{"compound": "NaSnF2Cl", "space_group": "P21/m", "system": "neutral Cl vacancy, 30-atom cell", "method": "DFT (PBEsol)", "net spin magnetisation per cell [Bohr magnetons]": 1, "maximum site-projected spin moment [Bohr magnetons]": 0.100}
{"compound": "ZnIn2SnO6", "space_group": "R3", "system": "Bi substituting for Sn, 1 in 7", "method": "rMS-RPBEl", "remark": "doubtful: the moment doesn't fit the electron count, so bands are partly filled on this k-mesh", "net spin magnetisation per cell [Bohr magnetons]": 0.749, "maximum site-projected spin moment [Bohr magnetons]": 0.125}
{"compound": "B2PSb", "space_group": "R3m", "system": "neutral Sb vacancy (site 1 of 2), 32-atom cell", "method": "DFT (r2SCAN)", "net spin magnetisation per cell [Bohr magnetons]": 1, "maximum site-projected spin moment [Bohr magnetons]": 0.371}
{"compound": "Cd2HgS2Te", "space_group": "I-4m2", "system": "Au at the Cd position (Au_Cd), 1 of 10 replaced", "method": "DFT-LDA", "remark": "doubtful", "net spin magnetisation per cell [Bohr magnetons]": 0.001, "maximum site-projected spin moment [Bohr magnetons]": 0.000}
{"compound": "In7AlP7As", "space_group": "Pm", "system": "neutral missing In atom (v_In) (site 4 of 7), calculated in a cell of 32 atoms", "method": "hybrid DFT (HSE06)", "remark": "doubtful", "net spin magnetisation per cell [Bohr magnetons]": 0.500, "maximum site-projected spin moment [Bohr magnetons]": 0.300}
{"compound": "Na2InRhO4", "space_group": "P2/m", "system": "Ca substituting for Na (site 1 of 2), 1 in 8", "method": "N12", "net spin magnetisation per cell [Bohr magnetons]": 1, "maximum site-projected spin moment [Bohr magnetons]": 0.729}
{"compound": "YPt2Ni3", "space_group": "P6/mmm", "system": "neutral Y on the Pt site (Y_Pt), calculated in a cell of 36 atoms", "method": "DFT (r2SCAN)", "remark": "doubtful", "net spin magnetisation per cell [Bohr magnetons]": 9.148}
{"compound": "M-type GdTaO4", "space_group": "C2/c", "system": "Hf substituting for Gd, 1 in 4", "method": "TASK", "net spin magnetisation per cell [Bohr magnetons]": 22, "maximum site-projected spin moment [Bohr magnetons]": 6.751}